Simulation summary

[RPBE] Al₃Sc in Pm3̄m, L1₂, (001) plane, [110] shear direction, other stresses zero: shear force per unit deformed area at 21% shear strain = 9.60 GPa